With MACE-MPA-0 (machine-learned potential), we obtain for Lu₂AlSn₃O₆ (space group No. 12) (lattice parameters set to Lu₂ScSn₃O₆ values) (remark: without LO-TO splitting) a maximum zone-center phonon frequency (no LO-TO splitting) of 460 cm^-1. Calculations on Li2MgHgF6 (space group R3) (+2% uniaxial strain along [0001]) with r²SCAN (remark: without LO-TO splitting) yield a maximum zone-center phonon frequency (no LO-TO splitting) of 448 cm^-1. With PET-MAD-S 1.6+D3(BJ) (machine-learned potential), we obtain for In₄GaAl₃Sb₈ (space group No. 119) (remark: without LO-TO splitting) a maximum zone-center phonon frequency (no LO-TO splitting) of 309 cm^-1. With PET-OMat-S (machine-learned potential), we obtain for In₄AlP₂As₃ (space group No. 160) (remark: without LO-TO splitting) a maximum zone-center phonon frequency (no LO-TO splitting) of 345 cm^-1. Calculations on LiB (space group No. 194) with PBEsol (remark: without LO-TO splitting) yield a maximum zone-center phonon frequency (no LO-TO splitting) of 1405 cm^-1. With MACE-MPA-0 (machine-learned potential), we obtain for Ba₂Zn₂SiGe (space group No. 187) (lattice parameters set to Ba₂Zn₂SiSn values) (remark: without LO-TO splitting) a maximum zone-center phonon frequency (no LO-TO splitting) of 184 cm^-1. Calculations on K₂BaMo₂O₈ (space group No. 166) with PBEsol (remark: without LO-TO splitting) yield a maximum zone-center phonon frequency (no LO-TO splitting) of 907 cm^-1. Calculations on Mo₂Ru₃Cu₂Rh (space group No. 38) with PBEsol (remark: without LO-TO splitting) yield a maximum zone-center phonon frequency (no LO-TO splitting) of 256 cm^-1. Calculations on MoV₂C₂ (space group No. 166) with PBEsol (remark: without LO-TO splitting) yield a maximum zone-center phonon frequency (no LO-TO splitting) of 650 cm^-1. Calculations on Rb₆OTe₂ (space group No. 225) with PBEsol (remark: without LO-TO splitting) yield a maximum zone-center phonon frequency (no LO-TO splitting) of 291 cm^-1. Calculations on HfNbW₂C₄ (space group No. 25) with PET-OMAD-S (machine-learned potential) (remark: without LO-TO splitting) yield a maximum zone-center phonon frequency (no LO-TO splitting) of 690 cm^-1. Calculations on MgCdHg2Se4 (space group Pm) with HSE06 (remark: without LO-TO splitting) yield a maximum zone-center phonon frequency (no LO-TO splitting) of 269 cm^-1. Calculations on InGa₄Sb₅ (space group No. 119) with PBEsol (remark: without LO-TO splitting) yield a maximum zone-center phonon frequency (no LO-TO splitting) of 219 cm^-1. With r²SCAN, we obtain for ZnIr₂Sn₂ (space group No. 164) (remark: without LO-TO splitting) a maximum zone-center phonon frequency (no LO-TO splitting) of 193 cm^-1. With r²SCAN, we obtain for Cd₂ZrO₄ (space group No. 74) (lattice parameters set to Mg₂ZrO₄ values) (remark: without LO-TO splitting) a maximum zone-center phonon frequency (no LO-TO splitting) of 798 cm^-1. With PET-OMat-S (machine-learned potential), we obtain for CuBi₂ReO₆ (space group No. 12) (remark: without LO-TO splitting) a maximum zone-center phonon frequency (no LO-TO splitting) of 733 cm^-1. Calculations on Ag₄Au₂TaNbS₈ (space group No. 115) with PBEsol (remark: without LO-TO splitting) yield a maximum zone-center phonon frequency (no LO-TO splitting) of 389 cm^-1. With HSE06, we obtain for CaB₂TiO₆ (space group No. 167) (remark: without LO-TO splitting) a maximum zone-center phonon frequency (no LO-TO splitting) of 1253 cm^-1. Calculations on laitakarite (Bi₄Se₃) (space group No. 166) with r2SCAN+D3(BJ) (remark: without LO-TO splitting) yield a maximum zone-center phonon frequency (no LO-TO splitting) of 168 cm^-1. With PBEsol, we obtain for NaPS₂ (space group No. 160) (remark: without LO-TO splitting) a maximum zone-center phonon frequency (no LO-TO splitting) of 383 cm^-1. Calculations on YSc₂GaN₄ (space group No. 65) (under biaxial strain of -2.4% in the (001) plane) with r²SCAN (remark: without LO-TO splitting) yield a maximum zone-center phonon frequency (no LO-TO splitting) of 649 cm^-1. With r²SCAN, we obtain for In4GaBP6 (space group C222) (remark: without LO-TO splitting) a maximum zone-center phonon frequency (no LO-TO splitting) of 550 cm^-1. With PBEsol, we obtain for Sb₂Al₃As₅ (space group No. 119) (P = 3 GPa) (remark: without LO-TO splitting) a maximum zone-center phonon frequency (no LO-TO splitting) of 391 cm^-1. With SOGGA, we obtain for SnGe (space group No. 44) (under +3.38% shear between [010] and [100]) (remark: without LO-TO splitting) a maximum zone-center phonon frequency (no LO-TO splitting) of 250 cm^-1.